Calculated properties

formula & symmetry & theory & volume [Å³/atom] \\
\hline
PbSb & P4/mmm & r2SCAN meta-GGA & 31.4 \\